Calculated properties

* ordered Ga0.75Al0.25P0.5Sb0.5 in P3m1, #156, (11-20) slab, 10.2 Å thin film: rMS-RPBEl (remark: doubtful: it includes the strain energy of another functional's geometry) specific surface energy 0.32 J m⁻²
* Zr3NbCu2 in P4/mmm, #123, (110) slab, 9.3 Å thin film: DFT-HSE06 calculated bandgap 0.00 eV
* FeCo5B2 in P21, #4: PET-OMat-S (machine-learned potential) B0 217 GPa
* Ag4Al5 in P-1, #2, (001) slab, 13.5 Å thin film: HSEsol calculated bandgap 0.00 eV
* Zr3RhCu2Al3 in P31m, #157, neutral Al vacancy (V(Al)), 27-atom host supercell, chemical potentials taken from the elemental phases: r2SCAN+D3(BJ)-ATM E_f 3.16 eV
* HfPdSb in Pnma, #62: DFT-r2SCAN near-Fermi-level density of states (DOS, window half-width ≈ 0.4 eV) 0.390 states/eV per atom
* Mn2Fe9Pt in P2/m, #10: PBEsol+DMFT largest long-lived d-shell local moment in the paramagnetic state 2.101 μ_B, maximum equal-time d-shell moment 2.775 μ_B
* NiCu in Pnma, #62, (100) slab, 3.5 Å thin film: DFT-PBEsol mean nearest-neighbour (NN) spacing 2.374 Å, height difference between the highest and lowest nuclei in the film 2.041 Å, smallest interatomic separation 2.334 Å
* ZrTeSe4 in C2/m, #12, nanosheet, 2L: rev-vdW-DF2 E_vac − E_CBM 4.81 eV
* TaNbNi in Fmmm, #69, (110) slab, 4.2 Å thin film: PET-OMat-S (machine-learned potential) specific surface energy 2.46 J m⁻²
* PtIn2 in Fm-3m, #225, Pt-site Hf (Hf(Pt)), 1 in every 8 substituted: DFT (LDA) near-Fermi-level density of states (DOS, window half-width ≈ 0.4 eV) 0.443 states/eV per atom
* SnMoS3Se in C2/m, sheet, 1 layer: v2-sregTM (remark: doubtful) electron work function 5.73 eV